Simulation summary

Crystal & Case & Functional & Remark & Result \\
\hline
H-covered Si(001)-2×1 with unrebonded SB steps & reaction Si2H6(g) + H* → Si2H5* + H2(g) (exchange with a surface group; the molecule's Si atom gives one of its own H atoms to the leaving group, and takes the surface's) at a surface Si atom at a step's edge, 4.73 nm² cell & transition-state theory on r2SCAN+rVV10 & not checked against measurements & log10 of the rate constant of crossing the barrier in s⁻¹ (from the adsorbed state, 800 °C) 4.1 \\
otherwise hydrogen-terminated Si(001) 2x1 surface & reaction Si2H5* + H* → SiH2* + SiH4(g) (elimination from an adsorbed fragment; the group's SiH3 leaves with the other site's H, and its Si atom bonds to that site) at the two atoms of one dimer (Ge-Si2H5 and Ge-H), 2.36 nm² cell & transition-state theory on r2SCAN+rVV10 & not checked against measurements; a lower path may exist & log10 of the rate constant of crossing the barrier in s⁻¹ (400 °C) -2.1; log10 of the rate constant of crossing the barrier in s⁻¹ (600 °C) 1.9; log10 of the rate constant of crossing the barrier in s⁻¹ (800 °C) 4.4; log10 of the rate constant of crossing the barrier in s⁻¹ (1000 °C) 6.1 \\
SiO2(101) surface (α-cristobalite) bearing 4.9 OH/nm² as single silanols & reaction Ta-O-H* + HfCl4 → Ta-O-HfCl3* + HCl (next cycle's ligand exchange; following O-H* + TaCl5 → O-TaCl4* + HCl and then O-TaCl4* + H2O → O-TaCl3(OH)* + HCl and then O-TaCl3(OH)* + H2O → O-TaCl2(OH)2* + HCl and then O-TaCl2(OH)2* + H2O → O-TaCl(OH)3* + HCl and then O-TaCl(OH)3* + H2O → O-Ta(OH)4* + HCl; the grafted Ta is bonded to one O and one OH of the surface), 1.63 nm² cell & transition-state theory on rev-vdW-DF2//r2SCAN+rVV10 & r2SCAN+rVV10 missed its lab check on barriers; a higher saddle may lie on the way; the products lie above the transition state & log10 of the rate constant of crossing the barrier in s⁻¹ (from the adsorbed state, 100 °C) 1.1; log10 of the rate constant of crossing the barrier in s⁻¹ (from the adsorbed state, 200 °C) 3.6; log10 of the rate constant of crossing the barrier in s⁻¹ (from the adsorbed state, 300 °C) 5.2; log10 of the rate constant of crossing the barrier in s⁻¹ (from the adsorbed state, 400 °C) 6.3 \\
HfF4 surface with (100) orientation & ligand transfer F* + Hacac → acac* + HF, which hands acac to a top Hf atom (originally bonded to 6 F), 1.52 nm² cell & transition-state theory on ωB97M-V//r2SCAN+rVV10 & r2SCAN+rVV10 missed its lab check on barriers; the products lie above the transition state & log10 of the rate constant of crossing the barrier in s⁻¹ (from the adsorbed state, 150 °C) 6.0; log10 of the rate constant of crossing the barrier in s⁻¹ (from the adsorbed state, 250 °C) 7.3; log10 of the rate constant of crossing the barrier in s⁻¹ (from the adsorbed state, 350 °C) 8.2 \\
β-Si3N4(0001) surface with 6.0 F atoms and 6.0 NH groups per nm² & etch step (*N)2(*NH)SiF + HF(g) + H2O(g) → (*N)2SiF2···*NH2 + H2O(g) (HF adding across the Si-N back bond (to *NH), with H2O as the proton's relay), 1.50 nm² cell & transition-state theory on HSE06-D3(BJ)//r2SCAN+rVV10 with a ωB97M-V cluster correction & r2SCAN+rVV10 missed its lab check on barriers & log10 of the rate constant of crossing the barrier in s⁻¹ (from the adsorbed state, 25 °C) -14.1; log10 of the rate constant of crossing the barrier in s⁻¹ (from the adsorbed state, 250 °C) -3.9; log10 of the rate constant of crossing the barrier in s⁻¹ (from the adsorbed state, 600 °C) 1.4 \\
Ru(0001) with 4.0×10¹⁴ cm⁻² F adsorbed on the terrace & etch step *RuF4 + *F → RuF5(g) (the Ru is an adatom, and takes F from the terrace), 1.01 nm² cell & transition-state theory on RPBE//r2SCAN+rVV10 & not checked against measurements; its electronic state is in doubt; the products lie above the transition state & log10 of the rate constant of crossing the barrier in s⁻¹ (from the start of the path, 25 °C) 4.2; log10 of the rate constant of crossing the barrier in s⁻¹ (from the start of the path, 250 °C) 7.8; log10 of the rate constant of crossing the barrier in s⁻¹ (from the start of the path, 600 °C) 9.7 \\
Ge(001)-(2×1), bare except at the reaction site & reaction SiH2* → Si* + H2(g) (elimination from an adsorbed fragment; the group's H leaves with one of its own H atoms) bridging neighbouring atoms of two dimers in one row (Ge and Ge), 2.56 nm² cell & transition-state theory on r2SCAN+rVV10 & not checked against measurements & log10 of the rate constant of crossing the barrier in s⁻¹ (300 °C) -2.6; log10 of the rate constant of crossing the barrier in s⁻¹ (400 °C) -0.2; log10 of the rate constant of crossing the barrier in s⁻¹ (500 °C) 1.6 \\
hydroxylated (0001) surface of α-Al2O3 with a bridging OH density of 15.3 nm⁻² & reaction O-H* + Ta(NMe2)5 → O-Ta(NMe2)4* + HNMe2 (first ligand exchange), 1.37 nm² cell & transition-state theory on ωB97M-V//r2SCAN+rVV10 & r2SCAN+rVV10 missed its lab check on barriers & log10 of the rate constant of crossing the barrier in s⁻¹ (from the adsorbed state, 100 °C) -2.9; log10 of the rate constant of crossing the barrier in s⁻¹ (from the adsorbed state, 200 °C) 0.5; log10 of the rate constant of crossing the barrier in s⁻¹ (from the adsorbed state, 300 °C) 2.7; log10 of the rate constant of crossing the barrier in s⁻¹ (from the adsorbed state, 400 °C) 4.3 \\
(000-1) surface of 4H-SiC with H adsorbed on the remaining sites & reaction SiH2Cl* + H* → SiH2* + HCl(g) (elimination from an adsorbed fragment; the group's Cl leaves with the other site's H, and its Si atom bonds to that site) at two neighbouring top atoms (C-SiH2Cl and C-H), 0.98 nm² cell & transition-state theory on HSE06-D3(BJ)//r2SCAN+rVV10 & not checked against measurements & log10 of the rate constant of crossing the barrier in s⁻¹ (1100 °C) 2.7; log10 of the rate constant of crossing the barrier in s⁻¹ (1350 °C) 4.3; log10 of the rate constant of crossing the barrier in s⁻¹ (1600 °C) 5.5 \\